DFT results

[DFT-HSE06] MnPb2 in No. 140, same cell size and shape as MnSn2: net moment = 1.3 μB/atom
[HISS] AsCo2SiY in No. 107, same cell size and shape as YCo2SiP: net moment = 0.3 μB/atom
[HISS] CrF6Fe in No. 148 (remark: not the ground state): net moment = 1.0 μB/atom
[HISS] Ce2O2Te in No. 164: net moment = 0.4 μB/atom
[AM05] CoCuFe3 in No. 10: net moment = 1.7 μB/atom
[DFT-r2SCAN] Fe2Mn2Ni in No. 107: net moment = 2.8 μB/atom
[DFT-PBEsol] F6InNi in No. 148, -1.5% [0001] uniaxial strain: net moment = 0.1 μB/atom
[DFT-r2SCAN] MoRu in No. 221 (remark: doubtful): net moment = 0.6 μB/atom
[PBEsol+SOC] CoNi4Pd3 in No. 123: net moment = 0.7 μB/atom
[DFT-PBEsol] AlBGaLaMn2 in No. 99: net moment = 0.4 μB/atom
[MN15-L] MnTe in No. 36: net moment = 0.0 μB/atom
[TM] Pt6TaV in No. 65: net moment = 0.1 μB/atom